DFT results

Q: What does HSE06 give for the (W_Hf + Zr_Hf) complex in baddeleyite-type HfO2 (charge +1, spin 1/2, about C1 symmetry, nucleus: Hf with 7 O at 2.04 to 2.28 Å, 3.41 Å from the atom with the most spin)?
A: The integrated spin magnetization in the atom's Voronoi volume is 0.006 electrons and the integrated d spin density inside the atomic PAW sphere is 0.005 electrons.